Simulation summary

Calculations on SrY3Co (Pm-3m) with r²SCAN yield an absorption of a small sphere in water (400 to 700 nm) of 18 μm²/μm³ and an absorption of a small sphere in water (700 to 1350 nm) of 6.1 μm²/μm³.
Calculations on PbFr₂O₃ (Cmcm) with r²SCAN yield a mean electron effective mass of 0.38 electron masses.
Calculations on ZrSc₅ (Cm) with r²SCAN yield a field gradient Vzz (Zr) of 4.44 ×10²¹ V/m², a field gradient's asymmetry (Zr) of 0.73, a quadrupole coupling size (Zr) of 18.9 MHz and a highest NQR line (Zr) of 5.24 MHz.
With r²SCAN, we obtain for MgIrSn3 (C2/m) a mean Bader basin volume (Mg) of 6.9 Å³, a mean Bader basin volume (Ir) of 28.9 Å³ and a mean Bader basin volume (Sn) of 26.6 Å³.
With r²SCAN, we obtain for Ti₆Sr₂O₁₁N₂ (Cm) an elastic constant (C44) of 80.2 GPa, an elastic constant (C55) of 43.2 GPa, an elastic constant (C66) of 62.8 GPa, an elastic constant (C15) of 10.3 GPa, an elastic constant (C25) of 11.3 GPa and an elastic constant (C35) of 16.1 GPa.
With r2SCAN+U, we obtain for MnCdLi₂F₆ (R3) a net magnetic moment of 0.5 μB per atom.
With r²SCAN, we obtain for Pd₂Ca₃Sr₂ (C2/m) a field gradient Vzz (Sr) of 3.52 ×10²¹ V/m², a field gradient's asymmetry (Sr) of 0.17, a quadrupole coupling size (Sr) of 26.0 MHz, a highest NQR line (Sr) of 4.32 MHz, a field gradient Vzz (Pd) of 4.12 ×10²¹ V/m² and a field gradient's asymmetry (Pd) of 0.27.
With r2SCAN+U, we obtain for Ti₂MgO₄ (Imma) an electron mass (along c) of 5.0 m_e, an electron mass (along b) of 5.2 m_e and an electron mass (along a) of 10 m_e.
With GW (G0W0@r2SCAN), we obtain for Er₄Ba₃O₉ (R32) (remark: 4f levels left out) a calculated band gap of 5.2 eV.
With r²SCAN, we obtain for Cu₆TlS₄ (I4/mmm) a mean Bader basin volume (Tl) of 28.1 Å³, a mean Bader basin volume (Cu) of 12.3 Å³ and a mean Bader basin volume (S) of 20.3 Å³.
With r²SCAN, we obtain for Rh₃MgSc₂ (P4/mmm) (remark: metallic, and in good metals electrons carry most of the heat) an electronic thermal conductivity by Wiedemann Franz at 300 K of 150 W/(m K), a bulk over shear modulus of 2.11, a longitudinal sound speed of 5.59 km/s, a transverse sound speed of 3.01 km/s, a mean sound speed of 3.36 km/s, a Debye temperature of 398 K and a minimum lattice thermal conductivity of 1.0 W/(m K).
Calculations on VAl10 (Fd-3m) with r²SCAN yield a bulk modulus of 96 GPa.
With r²SCAN, we obtain for Sc₂SiSe (R3̄m) a bulk modulus of 79 GPa.
With r²SCAN, we obtain for Ru₃Sc₃Ge₂B (P6̄2m) a volume of 15 Å³ per atom.
Calculations on SnIn₄La₅ (P4/mmm) with r²SCAN yield a nearest neighbours (La–Sn) of 3.36 Å and a nearest neighbours (La–In) of 3.42 Å.
Calculations on V₁₅TiO₂₄ (P1) with r2SCAN+U yield a mean Bader basin volume (Ti) of 7.0 Å³, a mean Bader basin volume (V) of 8.0 Å³ and a mean Bader basin volume (O) of 11.7 Å³.
With r²SCAN, we obtain for Mg3In12Bi (P4/mmm) a resistivity times mean free path along worst axis of 14.1 ×10⁻¹⁶ Ω m².
With r2SCAN+U, we obtain for NpRb₅F₉ (Cmc2₁) a net magnetic moment of 0.2 μB per atom.
Calculations on Al₈Ni₄Sr (I4/mmm) with r²SCAN yield a resistivity times mean free path along worst axis of 24.2 ×10⁻¹⁶ Ω m².
With r²SCAN, we obtain for Al₂AuPdSr (P4/nmm) a states at Fermi level with spin-orbit coupling of 0.53 per eV per atom.
With r2SCAN shifted to the HSE06 gap, we obtain for Eu₂ZnB₂O₆ (C2/m) a calculated onset above band gap of 0.28 eV, an onset of direct absorption at 10 per μm of 3.24 eV, a direct absorption at 589 nm of 0.00 per μm and an efficiency of an ideal solar cell 0.5 μm thick by direct absorption of 8.4 %.
With r²SCAN, we obtain for OsAc₂NaO₆ (P2₁/c) a net magnetic moment of 0.0 μB per atom.
Calculations on ScPtB4 (Pbam) with r²SCAN yield a resistivity times mean free path along worst axis of 22.5 ×10⁻¹⁶ Ω m².
With r2SCAN+rVV10, we obtain for BaLaSb2Se6 (P21/c) a volume of 28 Å³ per atom.